Computed values

| Compound | Symmetry | Functional | Result |
|---|---|---|---|
| Y$_4$Pd$_{12}$Si | Im$\bar{3}$m, cubic | DFT-r2SCAN | ε$_2$ at 0.5 eV excluding the intraband (Drude) term 30; ε$_2$ at 0.75 eV excluding the intraband (Drude) term 27; ε$_2$ at 1 eV excluding the intraband (Drude) term 36; ε$_2$ at 1.25 eV excluding the intraband (Drude) term 39; ε$_2$ at 1.5 eV excluding the intraband (Drude) term 22; ε$_2$ at 2 eV excluding the intraband (Drude) term 24 |
| ScGe | I41/amd | DFT-r2SCAN | ε$_2$ at 3 eV excluding the intraband (Drude) term 13; ε$_2$ at 5 eV excluding the intraband (Drude) term 11 |
| Y$_3$ScZn$_2$ | Pmc2$_1$, orthorhombic | DFT-r2SCAN | ε$_2$ at 0.5 eV excluding the intraband (Drude) term 51; ε$_2$ at 0.75 eV excluding the intraband (Drude) term 50; ε$_2$ at 1 eV excluding the intraband (Drude) term 39; ε$_2$ at 1.25 eV excluding the intraband (Drude) term 31; ε$_2$ at 1.5 eV excluding the intraband (Drude) term 25; ε$_2$ at 2 eV excluding the intraband (Drude) term 17 |
| La4ON2 | R-3m | r²SCAN+rVV10 | ε$_2$ at 0.5 eV excluding the intraband (Drude) term 44; ε$_2$ at 0.75 eV excluding the intraband (Drude) term 43; ε$_2$ at 1 eV excluding the intraband (Drude) term 25; ε$_2$ at 1.25 eV excluding the intraband (Drude) term 17; ε$_2$ at 1.5 eV excluding the intraband (Drude) term 8.5; ε$_2$ at 2 eV excluding the intraband (Drude) term 4.0 |
| Rb | Im-3m | DFT-r2SCAN | ε$_2$ at 0.5 eV excluding the intraband (Drude) term 0.00; ε$_2$ at 0.75 eV excluding the intraband (Drude) term 0.02; ε$_2$ at 1 eV excluding the intraband (Drude) term 0.12; ε$_2$ at 1.25 eV excluding the intraband (Drude) term 0.26; ε$_2$ at 1.5 eV excluding the intraband (Drude) term 0.31; ε$_2$ at 2 eV excluding the intraband (Drude) term 0.24 |
| Ca$_3$Ta$_3$VN$_8$ | R$\bar{3}$m, rhombohedral | DFT-r2SCAN | ε$_2$ at 0.5 eV excluding the intraband (Drude) term 14; ε$_2$ at 0.75 eV excluding the intraband (Drude) term 6.3; ε$_2$ at 1 eV excluding the intraband (Drude) term 2.6; ε$_2$ at 1.25 eV excluding the intraband (Drude) term 2.1; ε$_2$ at 1.5 eV excluding the intraband (Drude) term 1.8; ε$_2$ at 2 eV excluding the intraband (Drude) term 3.2 |
| Y$_6$As$_5$P | C2/m, monoclinic | DFT-r2SCAN | ε$_2$ at 0.5 eV excluding the intraband (Drude) term 0.72; ε$_2$ at 0.75 eV excluding the intraband (Drude) term 0.28; ε$_2$ at 1 eV excluding the intraband (Drude) term 5.6; ε$_2$ at 1.25 eV excluding the intraband (Drude) term 10; ε$_2$ at 1.5 eV excluding the intraband (Drude) term 12; ε$_2$ at 2 eV excluding the intraband (Drude) term 10 |
| Y3In2Al4 | C2/m | DFT-r2SCAN | ε$_2$ at 0.5 eV excluding the intraband (Drude) term 27; ε$_2$ at 0.75 eV excluding the intraband (Drude) term 25; ε$_2$ at 1 eV excluding the intraband (Drude) term 27; ε$_2$ at 1.25 eV excluding the intraband (Drude) term 26; ε$_2$ at 1.5 eV excluding the intraband (Drude) term 23; ε$_2$ at 2 eV excluding the intraband (Drude) term 21 |
| K$_2$Sc$_2$Sb$_2$O | I4/mmm, tetragonal | r²SCAN+rVV10 | ε$_2$ at 0.5 eV excluding the intraband (Drude) term 4.8; ε$_2$ at 0.75 eV excluding the intraband (Drude) term 3.4; ε$_2$ at 1 eV excluding the intraband (Drude) term 3.3; ε$_2$ at 1.25 eV excluding the intraband (Drude) term 5.1; ε$_2$ at 1.5 eV excluding the intraband (Drude) term 4.6; ε$_2$ at 2 eV excluding the intraband (Drude) term 5.4 |
| Co$_3$RuSb$_8$ | P2/m, monoclinic | DFT-r2SCAN | ε$_2$ at 0.5 eV excluding the intraband (Drude) term 5.7; ε$_2$ at 0.75 eV excluding the intraband (Drude) term 9.1; ε$_2$ at 1 eV excluding the intraband (Drude) term 9.5; ε$_2$ at 1.25 eV excluding the intraband (Drude) term 10; ε$_2$ at 1.5 eV excluding the intraband (Drude) term 11; ε$_2$ at 2 eV excluding the intraband (Drude) term 19 |
| BaYbAsBr | R3m, rhombohedral | r²SCAN+rVV10 | ε$_2$ at 0.5 eV excluding the intraband (Drude) term 8.3; ε$_2$ at 0.75 eV excluding the intraband (Drude) term 4.9; ε$_2$ at 1 eV excluding the intraband (Drude) term 3.7; ε$_2$ at 1.25 eV excluding the intraband (Drude) term 1.8; ε$_2$ at 1.5 eV excluding the intraband (Drude) term 1.7; ε$_2$ at 2 eV excluding the intraband (Drude) term 2.6 |
| Mn$_2$ZnC | P6$_3$/mmc, hexagonal | DFT-r2SCAN | ε$_2$ at 0.5 eV excluding the intraband (Drude) term 60; ε$_2$ at 0.75 eV excluding the intraband (Drude) term 47; ε$_2$ at 1 eV excluding the intraband (Drude) term 35; ε$_2$ at 1.25 eV excluding the intraband (Drude) term 32; ε$_2$ at 1.5 eV excluding the intraband (Drude) term 23; ε$_2$ at 2 eV excluding the intraband (Drude) term 19 |
| Y$_2$Pt$_3$P | Fmmm, orthorhombic | DFT-r2SCAN | ε$_2$ at 0.5 eV excluding the intraband (Drude) term 56; ε$_2$ at 0.75 eV excluding the intraband (Drude) term 52; ε$_2$ at 1 eV excluding the intraband (Drude) term 48; ε$_2$ at 1.25 eV excluding the intraband (Drude) term 39; ε$_2$ at 1.5 eV excluding the intraband (Drude) term 25; ε$_2$ at 2 eV excluding the intraband (Drude) term 18 |
| Y3Mg3Ir2Zn | P-62m | DFT-r2SCAN | ε$_2$ at 0.5 eV excluding the intraband (Drude) term 100; ε$_2$ at 0.75 eV excluding the intraband (Drude) term 43; ε$_2$ at 1 eV excluding the intraband (Drude) term 41; ε$_2$ at 1.25 eV excluding the intraband (Drude) term 30; ε$_2$ at 1.5 eV excluding the intraband (Drude) term 27; ε$_2$ at 2 eV excluding the intraband (Drude) term 19 |
| PrNi$_2$Sb$_2$ | I4/mmm, tetragonal | DFT-r2SCAN | ε$_2$ at 0.5 eV excluding the intraband (Drude) term 27; ε$_2$ at 0.75 eV excluding the intraband (Drude) term 32; ε$_2$ at 1 eV excluding the intraband (Drude) term 27; ε$_2$ at 1.25 eV excluding the intraband (Drude) term 23; ε$_2$ at 1.5 eV excluding the intraband (Drude) term 19; ε$_2$ at 2 eV excluding the intraband (Drude) term 16 |
| Ca2Cu9Zn3 | C222 | DFT-r2SCAN | ε$_2$ at 3 eV excluding the intraband (Drude) term 7.8; ε$_2$ at 5 eV excluding the intraband (Drude) term 4.8 |
| SrMg3Zn2 | C2/m | DFT-r2SCAN | ε$_2$ at 3 eV excluding the intraband (Drude) term 6.5; ε$_2$ at 5 eV excluding the intraband (Drude) term 1.9 |
| orthorhombic Ti3AgN | Cmcm, no. 63 | DFT-r2SCAN | ε$_2$ at 0.5 eV excluding the intraband (Drude) term 42; ε$_2$ at 0.75 eV excluding the intraband (Drude) term 44; ε$_2$ at 1 eV excluding the intraband (Drude) term 33; ε$_2$ at 1.25 eV excluding the intraband (Drude) term 26; ε$_2$ at 1.5 eV excluding the intraband (Drude) term 29; ε$_2$ at 2 eV excluding the intraband (Drude) term 19 |
| Ta$_5$Mo$_2$ | C2/m, monoclinic | DFT-r2SCAN | ε$_2$ at 0.5 eV excluding the intraband (Drude) term 72; ε$_2$ at 0.75 eV excluding the intraband (Drude) term 47; ε$_2$ at 1 eV excluding the intraband (Drude) term 38; ε$_2$ at 1.25 eV excluding the intraband (Drude) term 30; ε$_2$ at 1.5 eV excluding the intraband (Drude) term 22; ε$_2$ at 2 eV excluding the intraband (Drude) term 19 |
| Sc3Ag2Al7 | R-3m | DFT-r2SCAN | ε$_2$ at 0.5 eV excluding the intraband (Drude) term 43; ε$_2$ at 0.75 eV excluding the intraband (Drude) term 23; ε$_2$ at 1 eV excluding the intraband (Drude) term 28; ε$_2$ at 1.25 eV excluding the intraband (Drude) term 32; ε$_2$ at 1.5 eV excluding the intraband (Drude) term 30; ε$_2$ at 2 eV excluding the intraband (Drude) term 28 |
| CaMg$_3$Pt | P2$_1$/m, monoclinic | DFT-r2SCAN | ε$_2$ at 0.5 eV excluding the intraband (Drude) term 94; ε$_2$ at 0.75 eV excluding the intraband (Drude) term 70; ε$_2$ at 1 eV excluding the intraband (Drude) term 36; ε$_2$ at 1.25 eV excluding the intraband (Drude) term 24; ε$_2$ at 1.5 eV excluding the intraband (Drude) term 15; ε$_2$ at 2 eV excluding the intraband (Drude) term 9.3 |
| FeSi$_2$ | C2/m, monoclinic | DFT-r2SCAN | ε$_2$ at 3 eV excluding the intraband (Drude) term 21; ε$_2$ at 5 eV excluding the intraband (Drude) term 24 |
| HgCd$_2$In$_2$Br$_6$ | P2/m, monoclinic | r²SCAN+rVV10 | ε$_2$ at 3 eV excluding the intraband (Drude) term 1.7; ε$_2$ at 5 eV excluding the intraband (Drude) term 6.1 |
| ScIr$_5$Al$_4$ | P4/mmm, tetragonal | DFT-r2SCAN | ε$_2$ at 0.5 eV excluding the intraband (Drude) term 59; ε$_2$ at 0.75 eV excluding the intraband (Drude) term 36; ε$_2$ at 1 eV excluding the intraband (Drude) term 20; ε$_2$ at 1.25 eV excluding the intraband (Drude) term 15; ε$_2$ at 1.5 eV excluding the intraband (Drude) term 16; ε$_2$ at 2 eV excluding the intraband (Drude) term 11 |